Compound; Case; Method; Remark; Result
polar orthorhombic (Pca21) HfO2 with Ba on 6.25% of the cation sites and Mo on 6.25% of the cation sites; at zero stress, one Hf28Ba2Mo2O64 SQS realization, spatially uniform switching, roles of polar and spacer layers exchanged; HSE06 on r2SCAN+rVV10 geometries; not checked against measurements; energy barrier for polarization reversal 8.9 meV per formula unit
Zn and Si co-doped wurtzite GaN (16.7% and 16.7% of cation sites, respectively); (0001) film, +2% biaxial strain, Ga32Zn8Si8N48 SQS cell, homogeneous polarization switching via the h-BN-like structure; DFT (LDA); not checked against measurements; "energy barrier for polarization reversal 466.8 meV per formula unit; energy of the switched state relative to the initial state, with the dopant sites unchanged 1.5 meV per formula unit; Psp (half the switching charge along c) 132.0 μC/cm²"
wurtzite GaN with Be on 16.7% of the cation sites and Ti on 16.7% of the cation sites; stress-free, one quasi-random Ga32Be8Ti8N48 cell, uniform polarization reversal through the layered hexagonal structure; DFT (r2SCAN); not checked against measurements; "energy barrier for polarization reversal 316.0 meV per formula unit; energy of the switched state relative to the initial state, with the dopant sites unchanged 0.0 meV per formula unit; Psp (half the switching charge along c) 133.6 μC/cm²"
Hf0.5Zr0.5O2:Be (Pca2₁, 3.12% cation-site substitution, 1.56% of O sites vacant for charge balance); film orientation (001), biaxial strain 0%, one Zr16Hf15BeO63 SQS, switching path: uniform, via tetragonal; r2SCAN+rVV10; "not checked against measurements; the tetragonal structure is distorted"; "energy barrier for polarization reversal 40.7 meV per formula unit; energy of the switched state relative to the initial state, with the dopant sites unchanged 17.0 meV per formula unit; Psp (half the switching charge along c) 45.5 μC/cm²"
N,F-codoped polar orthorhombic HfO2 (Pca2_1) with N on 3.12% and F on 3.12% of the anion sites; stress-free Hf32O60N2F2 supercell, uniform polarization switching with interchange of the polar and nonpolar layers; DFT (r2SCAN); "not checked against measurements; another path to the same state is lower"; energy barrier for polarization reversal 85.2 meV per formula unit
wurtzite-type ZnO containing Sn at 2.08% of cation sites and charge-balancing cation vacancies at 2.08% of cation sites; zero stress, single Zn46SnO48 SQS, lowest-energy unconstrained switching path found, 48 f.u. reversed; DFT (LDA); not checked against measurements; energy barrier for polarization reversal 55.8 meV per formula unit
wurtzite AlN containing 25 at.% dysprosium relative to total cations; zero external stress, single Al36Dy12N48 SQS cell, concerted ferroelectric switching via layered hexagonal geometry; HSE06 on r2SCAN+rVV10 geometries; not checked against measurements; energy barrier for polarization reversal 247.6 meV per formula unit
ZrO2:(Al,H) in the polar Pca2₁ phase, 3.12% cation-site Al and 1.56% anion-site H; no applied stress, one quasirandom Zr31AlO63H supercell, single-domain homogeneous reversal, Pbcm-mediated, O crossing from one side of the cation planes to the other; HSE06 on r2SCAN+rVV10 geometries; not checked against measurements; energy barrier for polarization reversal 162.8 meV per formula unit
wurtzite ZnO containing 25 at.% cadmium relative to total cations; (0001) film, +1% biaxial strain, Zn36Cd12O48 SQS cell, homogeneous polarization switching via the h-BN-like structure; DFT (LDA); not checked against measurements; "energy barrier for polarization reversal 196.9 meV per formula unit; energy of the switched state relative to the initial state, with the dopant sites unchanged 0.7 meV per formula unit; Psp (half the switching charge along c) 77.3 μC/cm²"
Hf0.5Zr0.5O2:Sr (Pca2₁, 3.12% cation-site substitution, 1.56% of O sites vacant for charge balance); ε = -1% (biaxial), (111) film, Zr16Hf15SrO63 SQS supercell, uniform P reversal, spacer and polar layers trading places; r2SCAN+rVV10; not checked against measurements; "energy barrier for polarization reversal 56.9 meV per formula unit; energy of the switched state relative to the initial state, with the dopant sites unchanged 26.2 meV per formula unit; Psp (half the switching charge along c) 50.6 μC/cm²; spontaneous polarisation normal to the film surface, Ps,⊥ 29.8 μC/cm²"
polar orthorhombic (Pca21) ZrO2 with Ge on 3.12% of the cation sites and Sn on 3.12% of the cation sites; stress-free, one quasi-random Zr30GeSnO64 cell, uniform polarization reversal with oxygen crossing the cation planes, through Pbcm; DFT-PBEsol; not checked against measurements; "energy barrier for polarization reversal 138.3 meV per formula unit; energy of the switched state relative to the initial state, with the dopant sites unchanged 1.1 meV per formula unit; Psp (half the switching charge along c) 72.0 μC/cm²"
HfO2:Y (Pca2₁, 6.25% cation-site substitution, 1.56% of O sites vacant for charge balance); film orientation (111), biaxial strain 0%, one Hf30Y2O63 SQS, switching path: uniform, via tetragonal; HSE06 on r2SCAN+rVV10 geometries; not checked against measurements; energy barrier for polarization reversal 64.9 meV per formula unit
polar orthorhombic (Pca21) ZrO2 with Nd on 6.25% of the cation sites and compensating vacancies on 1.56% of the O sites; (111) film at -2% biaxial strain, one quasi-random Zr30Nd2O63 cell, uniform polarization reversal through the tetragonal structure; DFT-PBEsol; not checked against measurements; "energy barrier for polarization reversal 40.5 meV per formula unit; energy of the switched state relative to the initial state, with the dopant sites unchanged 32.6 meV per formula unit; Psp (half the switching charge along c) 47.0 μC/cm²"
ZrO2:Lu (Pca2₁, 6.25% cation-site substitution, 1.56% of O sites vacant for charge balance); ε = -2% (biaxial), (111) film, Zr30Lu2O63 SQS supercell, uniform P reversal, spacer and polar layers trading places; DFT (LDA); not checked against measurements; "energy barrier for polarization reversal 31.0 meV per formula unit; energy of the switched state relative to the initial state, with the dopant sites unchanged 19.0 meV per formula unit; Psp (half the switching charge along c) 55.3 μC/cm²"
wurtzite BeO containing 4.17 at.% magnesium relative to total cations; zero external stress, single Be46Mg2O48 SQS cell, concerted ferroelectric switching via layered hexagonal geometry; DFT-PBEsol; not checked against measurements; "energy barrier for polarization reversal 288.7 meV per formula unit; energy of the switched state relative to the initial state, with the dopant sites unchanged 0.0 meV per formula unit"
polar orthorhombic (Pca21) Hf0.5Zr0.5O2 with Er on 6.25% of the cation sites and compensating vacancies on 1.56% of the O sites; (001) film at -2% biaxial strain, one quasi-random Hf15Zr15Er2O63 cell, lowest unconstrained path found for polarization reversal in 32 formula units; DFT (LDA); "not checked against measurements; the path passes a structure below both polar states"; energy barrier for polarization reversal 30.9 meV per formula unit
Mg and Ti co-doped wurtzite AlN (16.7% and 16.7% of cation sites, respectively); (0001) film, -1% biaxial strain, Al32Mg8Ti8N48 SQS cell, homogeneous polarization switching via the h-BN-like structure; r2SCAN+rVV10; not checked against measurements; "energy barrier for polarization reversal 327.6 meV per formula unit; energy of the switched state relative to the initial state, with the dopant sites unchanged -1.2 meV per formula unit; Psp (half the switching charge along c) 129.8 μC/cm²"
polar orthorhombic (Pca21) Hf0.5Zr0.5O2 with La on 6.25% of the cation sites and Ta on 6.25% of the cation sites; (001) film at -2% biaxial strain, one quasi-random Hf14Zr14La2Ta2O64 cell, lowest unconstrained path found for polarization reversal in 32 formula units; HSE06 on r2SCAN+rVV10 geometries; not checked against measurements; energy barrier for polarization reversal 29.0 meV per formula unit
polar orthorhombic (Pca21) ZrO2 with Tb on 6.25% of the cation sites and compensating vacancies on 1.56% of the O sites; stress-free, one quasi-random Zr30Tb2O63 cell, uniform polarization reversal with the polar and spacer layers swapping roles; DFT (LDA); not checked against measurements; "energy barrier for polarization reversal 17.3 meV per formula unit; energy of the switched state relative to the initial state, with the dopant sites unchanged 8.5 meV per formula unit; Psp (half the switching charge along c) 49.9 μC/cm²"
polar orthorhombic (Pca21) HfO2 with Ti on 12.5% of the cation sites; (001) film at 0% biaxial strain, one quasi-random Hf28Ti4O64 cell, lowest unconstrained path found for polarization reversal in 32 formula units; DFT-PBEsol; "not checked against measurements; the path passes a structure below both polar states"; energy barrier for polarization reversal 28.5 meV per formula unit
Hf0.25Zr0.75O2:Sc (Pca2₁, 6.25% cation-site substitution, 1.56% of O sites vacant for charge balance); zero stress, single Zr23Hf7Sc2O63 SQS, lowest-energy unconstrained switching path found, 32 f.u. reversed; HSE06 on r2SCAN+rVV10 geometries; "not checked against measurements; its saddle is one of uniform reversal"; energy barrier for polarization reversal 32.6 meV per formula unit
polar orthorhombic (Pca21) Hf0.5Zr0.5O2; (101) film at +1% biaxial strain, one quasi-random Hf16Zr16O64 cell, uniform polarization reversal through the tetragonal structure; DFT (LDA); not checked against measurements; "energy barrier for polarization reversal 51.2 meV per formula unit; Psp (half the switching charge along c) 54.2 μC/cm²"
polar orthorhombic (Pca21) Hf0.5Zr0.5O2 with La on 3.12% of the cation sites and P on 3.12% of the cation sites; stress-free, one quasi-random Hf15Zr15LaPO64 cell, lowest unconstrained path found for polarization reversal in 32 formula units; DFT (r2SCAN); "not checked against measurements; its saddle is one of uniform reversal"; energy barrier for polarization reversal 31.1 meV per formula unit
HfO2:Ho (Pca2₁, 12.5% cation-site substitution, 3.12% of O sites vacant for charge balance); no applied stress, one quasirandom Hf28Ho4O62 supercell, single-domain homogeneous reversal, Pbcm-mediated, O crossing from one side of the cation planes to the other; r2SCAN+rVV10; not checked against measurements; "energy barrier for polarization reversal 181.5 meV per formula unit; energy of the switched state relative to the initial state, with the dopant sites unchanged 22.8 meV per formula unit; Psp (half the switching charge along c) 70.0 μC/cm²"